DFT results

SiGe3O8 (C2) | HSE (remark: doubtful: it includes the strain energy of another functional's geometry) | energy of mixing from SiO2 and GeO2 in the P41212 structure: 5.518 meV/atom